Calculated properties

amorphous HfO2 with 6.7 OH per nm², reaction [C4H10O3Si]H* + HfCl4 → [C4H10O3Si]HfCl3* + HCl at a full inhibitor layer of butyltrihydroxysilane (bound by Si(nBu)(OH)3 + OH* → SiC4H11O3* + H2O; 4.2 per nm²), less one molecule per cell,, 1.19 nm² cell
functional: r2SCAN+rVV10
remark: an unconfirmed saddle; one patch of a glass that a learned potential made; the reference layer relaxed to a lower form
d(H–Cl) of the reacting pair at the TS: 1.42 angstrom
d(Hf–O) of the reacting pair at the TS: 2.00 angstrom
d(O–H) of the reacting pair at the TS: 1.41 angstrom
d(Hf–Cl) of the reacting pair at the TS: 2.82 angstrom

amorphous SiO2 with 4.1 OH per nm², reaction Ru(tmm)(CO)3 → Ru(tmm)(CO)2* + CO (Ru(tmm)(CO)3 = tricarbonyl(trimethylenemethane)ruthenium) at a full inhibitor layer of phenol (bound by phenol + OH* → C6H5O* + H2O; 4.1 per nm²), less one molecule per cell,, 1.45 nm² cell, gas at 10 Pa
functional: transition-state theory on optB88-vdW//r2SCAN+rVV10
remark: not checked against measurements; from a constrained structure, not a true saddle; one patch of a glass that a learned potential made; the constraint may raise the top; the slab has a lower form; with estimated vibrations
log10 of the rate constant from the adsorbed state in s⁻¹ at 250 °C: -14.3